Simulation summary

## orthorhombic CuFeVO$_{5}$ in Pnnm, #58
r²SCAN results
net magnetic moment: 0.00 μB per atom

## cubic Mn$_{2}$Ni$_{2}$SbTe in F$\bar{4}$3m, #216
r²SCAN results
volume: 17.4 Å³ per atom

## triclinic CaFe$_{2}$(CO$_{3}$)$_{4}$ in P$\bar{1}$, #2
r2SCAN+U results
gain of a spin spiral over the lowest collinear order: 0.7 meV per magnetic atom
twist of the spin spiral: 223 ° per nm
period of the spin spiral: 16 Å
angle from collinear of the spiral's nearest spins that turn: 74 °

## CaCu₃HfTc₃O₁₂ in No. 11
r2SCAN+U results
density: 6.88 g/cm³
energy above competing phases: 21 meV/atom